Compound & Symmetry & Case & experiment & Theory & Remark & Result \\
\hline
LuSbZr & I4/mmm & (100) surface, 4.3 Å film & - & GGA-PBE & - & γ_surf 1.31 J/m^2 \\
O6Pb2TaY & Amm2 & (010) surface, 9.3 Å film & - & GGA-PBE & - & γ_surf 0.68 J/m^2 \\
O8TiV3 & Cmmm & - & - & GGA-PBEsol & - & density of states N(E) averaged over approximately EF ± 0.4 eV 0.472 states/eV per atom; spin polarization near the Fermi level 78.71 %; maximum site-projected spin moment 0.777 μ_B \\
Fe3Ge & - & slab model of the (111) surface, about 8 Å thick & - & GGA-PBE & - & workfunction 4.66 eV \\
ordered In0.5Ga0.5P & P3m1 & (11-20) surface, 4.0 Å film & - & GGA-PBEsol & - & electron affinity (EA) 3.84 eV \\
Ge3Si2Sn & P3m1 & (11-20) surface, 8.1 Å film, hydrogen-capped & - & GGA-PBEsol & - & electron affinity (EA) 3.41 eV \\
orthorhombic tungsten ditelluride & - & - & formation enthalpy -38 kJ/mol (single crystal, 298.15 K, fluorine combustion calorimetry) & PET-OMat-S (machine-learned potential) & doubtful: it includes the strain energy of another functional's geometry & enthalpy of formation -0.07 eV/atom \\
TiPdZn2 & P4/mmm & (110) surface, 8.5 Å film & - & GGA-PBE & doubtful: it includes the strain energy of another functional's geometry & γ_surf 1.30 J/m^2 \\
ordered W0.75Mo0.25S0.5Se1.5 & P3m1 & As substitutional on S (next to 3 Mo), 1 in 6 & - & MACE-MPA-0 (machine-learned potential) & doubtful: it includes the strain energy of another functional's geometry & substitution energy 1.55 eV \\
CoNiSi4 & Pmmn & Sb substituting for Si (10-fold site), 1 in 16 & - & GGA-PBE & doubtful: it includes the strain energy of another functional's geometry & substitution energy 1.96 eV \\
Y2Al3InN6 & C2/m & - & - & PET-OMat-S (machine-learned potential) & - & cell volume per atom 11.2 Å3/atom \\
hafnium silicate (HfSiO4) & I4_1/amd & (110) surface, 7.0 Å film & - & MACE-MPA-0 (machine-learned potential) & - & γ_surf 1.23 J/m^2 \\
ordered Hf0.5Zr0.5Si0.5Ge0.5O4 & I-4 & - & - & r2SCAN meta-GGA & doubtful: it includes the strain energy of another functional's geometry & enthalpy of mixing ΔH_mix from the I-4 end members HfZrGe2O8 and HfZrSi2O8 4.585 meV/atom \\
ordered PdSi0.25Ge0.75 & R3 & - & - & revPBE & doubtful: it includes the strain energy of another functional's geometry & enthalpy of formation -0.33 eV/atom \\
IrO2 & P42/mnm & (110) surface, 12.8 Å film & - & r2SCAN meta-GGA & - & density of states N(E) averaged over approximately EF ± 0.2 eV 0.545 states/eV per atom \\
ordered Ge0.5Si0.5SSe & P1 & - & - & GGA-PBE & - & length of lattice vector a 5.757 Å; b 5.998 Å; lattice parameter c 6.188 Å \\